Calculations on stannite CdCu₂SiTe₄ (biaxially strained by +3% in the (110) plane, cell otherwise fixed) with SevenNet-l3i5+D3(BJ) (machine-learned potential) yield an energy relative to the unstrained cell of 17.88 meV/atom and a mean in-plane stress, positive in tension of 3.232 GPa.
With LDA, we obtain for ordered InP₀.₇₅Sb₀.₂₅ [Pmm2, no. 25] a bulk modulus of 63 GPa.
Calculations on LaYSn2 [P4/mmm] (on the lattice of LaYAl2) with rMS-RPBEl yield a density of states within about 0.2 eV of the Fermi level of 1.292 states/eV per atom and a mean Fermi velocity of 3.270 10⁵ m/s.
Calculations on Re4S3Se5 [P3m1] with HSE06+D3(BJ) yield a density of states within about 0.4 eV of the Fermi level of 0.510 states/eV per atom, a shear modulus (Hill average) of 42.59 GPa, a Young's modulus (Hill average) of 106.1 GPa, an elastic constant C11 of 162.1 GPa, an elastic constant C12 of 16.91 GPa and an elastic constant C13 of 44.90 GPa.